With r²SCAN+rVV10, we obtain for a surface Ga atom (bonded to 4 O, and to N of the adsorbate; 2.3 Å below the adsorbate-free surface's top heavy atom) beside intact adsorbed aniline on amorphous InGaZnO4 with 6.9 OH per nm² (coverage 0.86 per nm²) (remark: one small patch, and a learned potential made the glass; the surface is metastable, as it has a lower form) a shortest Ga–O bond length of 1.84 Å, a longest Ga–O bond length of 1.96 Å and a bond length between surface Ga and adsorbate N of 2.26 Å. Calculations on a surface Ga atom (bonded to 2 O and 3 F; 1.2 Å below the surface's top heavy atom; one of 4 alike) of fluorinated β-Ga2O3(010), with 2.9 terminal F and 8.7 bridging F per nm² with r²SCAN+rVV10 (remark: the surface is metastable, as it has a lower form) yield a shortest Ga–O bond length of 1.85 Å, a longest Ga–O bond length of 1.87 Å, a shortest Ga–F bond length of 1.93 Å and a longest Ga–F bond length of 1.98 Å.